| Crystal | Symmetry | Case | Functional | Remark | Result |
|---|---|---|---|---|---|
| orthorhombic ZnRh2Hf2 | Immm | - | PBEsol+DMFT | - | largest local d moment surviving at long times in the paramagnet 0.000 Bohr magnetons; maximum short-time (τ = 0) d-shell moment 1.190 Bohr magnetons; mass enhancement factor 1.021 |
| tetragonal VKF2Cl2 | P4/mmm | - | PBEsol+DMFT | - | largest local d moment surviving at long times in the paramagnet 1.985 Bohr magnetons; maximum short-time (τ = 0) d-shell moment 2.134 Bohr magnetons |
| orthorhombic Pd3Pt2CoMn2 | Amm2 | - | PBEsol+DMFT | - | largest local d moment surviving at long times in the paramagnet 3.997 Bohr magnetons; maximum short-time (τ = 0) d-shell moment 4.092 Bohr magnetons |
| hexagonal NiS2 (nickel disulphide) | P63mc | - | PBEsol+DMFT | - | largest local d moment surviving at long times in the paramagnet 0.046 Bohr magnetons; maximum short-time (τ = 0) d-shell moment 1.113 Bohr magnetons; mass enhancement factor 1.108 |
| tetragonal Mn2B (dimanganese boride) | I4/mcm | - | PBEsol+DMFT | - | largest local d moment surviving at long times in the paramagnet 0.353 Bohr magnetons; maximum short-time (τ = 0) d-shell moment 1.979 Bohr magnetons; mass enhancement factor 1.469 |
| rhombohedral Li6Ni | R-3m | - | PBEsol+DMFT | - | largest local d moment surviving at long times in the paramagnet 0.091 Bohr magnetons; maximum short-time (τ = 0) d-shell moment 0.875 Bohr magnetons; mass enhancement factor 1.148 |
| LiNi2IO6 | R3 | - | PBEsol+DMFT | - | largest local d moment surviving at long times in the paramagnet 1.892 Bohr magnetons; maximum short-time (τ = 0) d-shell moment 1.924 Bohr magnetons |
| tetragonal Ni5Mn4 | I4/mmm | - | PBEsol+DMFT | not the ground state | largest local d moment surviving at long times in the paramagnet 0.990 Bohr magnetons; maximum short-time (τ = 0) d-shell moment 2.314 Bohr magnetons; mass enhancement factor 1.921 |
| orthorhombic Mn3Co5 | Pmm2 | - | PBEsol+DMFT | - | largest local d moment surviving at long times in the paramagnet 0.869 Bohr magnetons; maximum short-time (τ = 0) d-shell moment 2.235 Bohr magnetons; mass enhancement factor 1.765 |
| Ir7Ni2 | P-31m | - | PBEsol+DMFT | - | largest local d moment surviving at long times in the paramagnet 0.146 Bohr magnetons; maximum short-time (τ = 0) d-shell moment 1.070 Bohr magnetons; mass enhancement factor 1.157 |
| cubic PdRb2H6 | Fm-3m | - | PBEsol+DMFT | - | largest local d moment surviving at long times in the paramagnet 0.020 Bohr magnetons; maximum short-time (τ = 0) d-shell moment 0.834 Bohr magnetons |
| rhombohedral H4MnAs3NS6 | R3 | (0001)-plane biaxial strain: +2.25%, cell clamped out of plane | PBEsol+DMFT | - | largest local d moment surviving at long times in the paramagnet 4.821 Bohr magnetons; maximum short-time (τ = 0) d-shell moment 4.840 Bohr magnetons |
| monoclinic Co2Zr2Sc3 | C2/m | - | PBEsol+DMFT | - | largest local d moment surviving at long times in the paramagnet 0.088 Bohr magnetons; maximum short-time (τ = 0) d-shell moment 1.411 Bohr magnetons; mass enhancement factor 1.057 |
| TaMnNi5Rh | Pmmm | +1.6% uniaxial strain along [010] | PBEsol+DMFT | - | largest local d moment surviving at long times in the paramagnet 3.676 Bohr magnetons; maximum short-time (τ = 0) d-shell moment 3.812 Bohr magnetons |
| tetragonal CdCoRuV | P4mm | - | PBEsol+DMFT | - | largest local d moment surviving at long times in the paramagnet 0.285 Bohr magnetons; maximum short-time (τ = 0) d-shell moment 1.783 Bohr magnetons; mass enhancement factor 1.460 |
| hexagonal GaAgTi | P63/mmc | +0.5% equibiaxial strain in (0001) | PBEsol+DMFT | - | largest local d moment surviving at long times in the paramagnet 0.427 Bohr magnetons; maximum short-time (τ = 0) d-shell moment 1.717 Bohr magnetons; mass enhancement factor 1.352 |